When ZnCdTi₃O₈ (space group R3m) is calculated with WC (remark: doubtful: it includes the strain energy of another functional's geometry), the ΔH$_{mix}$ relative to Zn$_{2}$Ti$_{3}$O$_{8}$ (R$\bar{3}$m) and Cd$_{2}$Ti$_{3}$O$_{8}$ (R$\bar{3}$m) is 14.66 meV atom⁻¹.